Computed values

Compound & Space group & Case & Theory & Remark & Result \\
\hline
BN & P$\bar{6}$m2, No. 187 & two-dimensional (2D) nanosheet, layer number N = 1 & r2SCAN+rVV10 & - & cleaving energy 0.36 J/m^2 \\
BiInSb$_2$Te$_6$ & Imm2, No. 44 & neutral vacancy on the tellurium sublattice (site 5 of 6), 30-atom cell, chemical potentials of the pure elements & SCAN & doubtful: it includes the strain energy of another functional's geometry & defect formation enthalpy ΔH$_f$ 1.52 eV \\
ordered In$_{0.5}$Ga$_{0.1}$Al$_{0.4}$As$_{0.2}$Sb$_{0.8}$ & C2, No. 5 & - & PET-OMAD-S (machine-learned potential) & - & mean atomic volume 30.3 Å^3/atom \\
Al$_3$Li(100) surface & I4/mmm, No. 139 & thickness t = 10.1 Å & DFT-PBE & - & average nearest-neighbor distance 2.803 Å; geometric slab thickness excluding atomic radii 8.706 Å; shortest interatomic contact 2.742 Å \\